Calculated properties

CHOH* → CH* + OH* on Ir(100) was studied in r2SCAN+rVV10//rev-vdW-DF2 (remark: the same calculation in rev-vdW-DF2 missed its lab check), where its E<sub>TS</sub> − E<sub>IS</sub>, with the adsorbed reactant as initial state equals 0.36 eV.

An O atom (neighbours Ga at 1.83 Å (which has 4 O), Ga at 1.83 Å (3 O), Zn at 1.97 Å (4 O); 2.88 Å from the defect) at an O vacancy (charge +1; the missing O was bonded to 2 Ga and 1 Zn; nearest metals Ga at 1.9 Å, Zn at 2.5 Å, Zn at 2.9 Å, Ga at 3.2 Å and Ga at 3.5 Å) in Ga-Zn-O in the amorphous phase (Ga:Zn at. ratio 2:1) was studied in r2SCAN (remark: a learned potential made the glass; this form is never the stable one in HSE06), where its s-orbital spin population in the atom's PAW sphere equals 0.008 electrons and its l = 1 projected spin population in the atom's PAW augmentation sphere equals 0.068 electrons.

diffusion of the pair of substitutional S and a vacancy on Si sites along the coincidence interface of Si-terminated NiSi2(111) with Si-terminated 3C-SiC(111) (lattices matched 9:13 by surface cells, in-plane rotation 13.9°, SiC lattice strained to fit by 2.9% and 2.9%) was studied in r2SCAN (remark: this method missed its lab check; an idealized interface), where its E<sub>seg</sub> relative to the same defect in bulk NiSi<sub>2</sub> (negative = bound) equals -0.75 eV.

Ga_As point defect near the interface of a coherent In<sub>0.5</sub>Ga<sub>0.5</sub>As epilayer on InP(001) (1.0 angstroms inside the In<sub>0.5</sub>Ga<sub>0.5</sub>As from interface 1, at a site with 1 Ga and 3 In bonds) was studied in HSE06 (remark: one site in one model), where its net spin moment, q = -2 equals 0.00 Bohr magnetons, its nearest-neighbour distance of the Ga atom (Ga–Ga), q = -2 equals 2.383 Å and its intrinsic atomic orbital (IAO) partial charge of Ga in charge state -2 equals -0.52 e.

Within a mean-field microkinetic model on RPBE//rev-vdW-DF2 (worse than guessing on published processes), thermal ALD of TiSi2 on Si-terminated C49-TiSi2(021) (axes a < c < b) from Ti(CH3CH(CH3)O)4, then SiHCl3, then H2 (doses: 10 Pa for 2 s then 100 Pa for 10 s then 100 Pa for 10 s, with 5 s purges) (remark: this model missed its lab check; growth from the precursor alone may be false; the model has no sink for the precursor's carbon, so any that stays limits growth; some by-products' volatility is assumed; no growth of TiSi2; that may be false, as this functional puts deposition too far uphill) is found to have a net Si GPC at 400 °C of 0.00 atoms/nm² and a net Ti GPC at 400 °C of 0.00 atoms/nm².

the cleavage of the Sc–O bond by HF in water for the ScCl<sub>2</sub>(H<sub>2</sub>O)-OSc(OH)<sub>2</sub>(H<sub>2</sub>O) cluster model of Sc<sub>2</sub>O<sub>3</sub> (pathway with the entering group first bound to the metal, at 1 M etchant with 3 more explicit waters) was studied in PBE0-D3(BJ)/SMD//B3LYP-D4 (remark: this method missed its lab check; includes the metal's uptake of water; the metal may hold too few waters; forms with a further bridge, which can be much lower, were left out), where its Gibbs free energy of association of the separated reactants into the reactant complex at 25 °C equals -80.2 kJ/mol, its ΔG<sub>TS1</sub> relative to the sum of the isolated reactants (Sc–F bond making, T = 25 °C) equals -52.7 kJ/mol, its Gibbs energy with respect to the infinitely separated reactants of the intermediate with the bond intact and a new group other than water coordinated to the metal at 25 °C equals -123.9 kJ/mol, its Gibbs energy of the Sc–O cleavage transition state (TS2) at 25 °C measured from the reactants at infinite separation equals -75.4 kJ/mol and its Gibbs free energy change from the separated reactants to the product complex at 25 °C equals -93.7 kJ/mol.

Within r2SCAN molecular dynamics, one impact of a neutral 25 eV Ne atom on bare (0001) surface of α-quartz SiO<sub>2</sub>, closed by siloxane bridges (incident along the normal, aimed at a point 0.1 Å from the highest Si atom, on a line that passes 1.57 Å from O at the top and 1.51 Å from O 0.1 Å below the top, slab at 0 K, depths below the host's highest atom, negative above it) (remark: one trajectory, not a mean) is found to have a substrate kinetic energy E<sub>k</sub> at 36.2 fs of 10.05 eV, a substrate kinetic energy E<sub>k</sub> at 44.9 fs of 7.87 eV, a substrate kinetic energy E<sub>k</sub> at 85.2 fs of 8.01 eV and a substrate kinetic energy E<sub>k</sub> at 253.5 fs of 6.27 eV.

Within rev-vdW-DF2 with HSE06 band edges, an interstitial Pd atom in MgZn<sub>7</sub>Se<sub>8</sub> (F-43m) (ordered structure, atoms exchanged with the bulk elements) (remark: a lower state may be missing; not checked against measurements) is found to have a ΔH<sub>f</sub> (E<sub>F</sub> = E<sub>VBM</sub> + E<sub>g</sub>/2) of 1.54 eV and a thermodynamically stable charge state at E<sub>F</sub> = E<sub>VBM</sub> + E<sub>g</sub>/2 of 0.00 e.

Within r2SCAN+rVV10//rev-vdW-DF2, the reaction 2 Ni(PF3)4(g) + 3/2 [Al(N(CH3)2)3]2(g) → Ni2Al3(s) + 8 PF3(g) + 9 CH3NCH2(g) + 9/2 H2(g) (remark: this method missed its lab check, putting depositions too far uphill) is found to have a reaction energy from total electronic energies of 19.56 eV, a ΔG<sub>rxn</sub> (200 °C, each gas at 1 bar) of 3.82 eV, a ΔG<sub>rxn</sub> (300 °C, each gas at 1 bar) of 1.01 eV and a ΔG<sub>rxn</sub> (400 °C, each gas at 1 bar) of -1.80 eV.

One boron atom captured by a single vacancy in Ta (P4<sub>2</sub>/mnm) (most stable of the nonequivalent Ta vacancy sites) was studied in r2SCAN (remark: not checked against measurements), where its base-10 logarithm of the number of vacancies per host atom needed to bind half of the boron atoms at 100 °C equals -26.0, its base-10 logarithm of the number of vacancies per host atom needed to bind half of the boron atoms at 400 °C equals -15.1 and its base-10 logarithm of the number of vacancies per host atom needed to bind half of the boron atoms at 800 °C equals -10.1.

The reaction Sc(CH3COO)* + CH3COOH(g) → Sc(CH3COO)2* + H* (on O) at a top Sc atom (originally bonded to 5 O) on bare bixbyite Sc2O3(111) (1.67 nm² cell) was studied in rev-vdW-DF2//r2SCAN+rVV10 (remark: not checked against measurements; a state may be metastable), where its reaction energy of the ligand's uptake equals -1.92 eV.

An O atom (bonded to 2 In and 1 Zn; 2.66 Å from the defect) at interstitial H (charge -1; as H on metal; nearest metals In at 1.8 Å, In at 1.9 Å, Zn at 2.2 Å, Zn at 3.5 Å and In at 3.5 Å) in In-Zn-O in the amorphous phase (In:Zn at. ratio 5:1) was studied in r2SCAN (remark: such values missed their lab check; a learned potential made the glass; usually not the lowest form at this charge), where its C_Q(¹⁷O) equals 2.80 MHz and its quadrupolar asymmetry parameter η<sub>Q</sub> equals 0.54.